| Crystal | System | Method | Remark | Substrate workfunction (WF) before SAM deposition [eV] |
|---|---|---|---|---|
| uncoated RuAl(110) substrate | ordered monolayer of C6H6O (R-OH → RO* + ½ H2, R = phenyl), Γ = 3.19 molecules nm⁻², 2/cell | r2SCAN+rVV10 on rev-vdW-DF2 geometries | not checked against measurements; r2SCAN+rVV10's magnetism here may be an artefact | 4.82 |
| bare Ni(111) | ordered monolayer of the phosphonic acid C12H24F3O3P (R-PO(OH)2 → RPO3H* + ½ H2, R = 12,12,12-trifluorododecyl), 4.81 molecules per nm², 1 per cell | optB88-vdW on rev-vdW-DF2 geometries | not checked against measurements; noisy by about 0.05 eV | 5.39 |